{"formula": "Na3LiCl4", "sg": "P-43m, #215", "xc": "MACE-MPA-0 (machine-learned potential)", "bulk modulus [GPa]": 19}
{"formula": "MoFeB2", "sg": "Pmc21, #26", "xc": "MACE-MPA-0 (machine-learned potential)", "bulk modulus [GPa]": 252}
{"formula": "Fe3Co2Ni", "sg": "P4/mmm, #123", "xc": "MEAM (force field)", "bulk modulus [GPa]": 201}
{"formula": "Ta3NbP4", "sg": "Pmm2", "xc": "PET-OMat-S (machine-learned potential)", "bulk modulus [GPa]": 196}
{"formula": "AuCu3-type YSn3", "sg": "Pm-3m", "xc": "PBE", "bulk modulus [GPa]": 53}
{"formula": "In2Ga3P5", "sg": "C2, #5", "case": "in the unit cell of In2Ga3As5", "xc": "SevenNet-l3i5 (machine-learned potential)", "bulk modulus [GPa]": 38}
{"formula": "fcc molybdenum", "xc": "EAM (force field)", "remark": "doubtful: the cell is unstable against strain in DFT", "bulk modulus [GPa]": 134, "observed": "Mo (bcc, Im-3m): bulk modulus = 273 GPa"}
{"formula": "Ag2LiScF6", "sg": "Fm-3m, #225", "case": "pressurized to 6 GPa", "xc": "MACE-MPA-0 (machine-learned potential)", "bulk modulus [GPa]": 86}